r2SCAN+rVV10 gives defect chalcopyrite HgGa2Te4 an energy of decomposition releasing solid tellurium of 0.39 eV per Te atom and a first-step mass loss due to Te release of 30.0 %.

r2SCAN+rVV10 predicts that Sc2GeTe4 (R-3m, #166) (remark: the crystal is unstable) has an energy of decomposition releasing solid tellurium of -0.40 eV per Te atom.

r2SCAN+rVV10 gives ordered Sn0.5Ge0.5Te (R-3m, #166) (remark: the crystal is unstable) an energy of decomposition releasing solid tellurium of -0.01 eV per Te atom.

r2SCAN+rVV10 gives CaGeTe2 (Pm, #6) (remark: the crystal is unstable) an energy of decomposition releasing solid tellurium of -0.05 eV per Te atom.

r2SCAN+rVV10 predicts that NaAsTe2 (C2, #5) (remark: the crystal is unstable) has an energy of decomposition releasing solid tellurium of 0.02 eV per Te atom.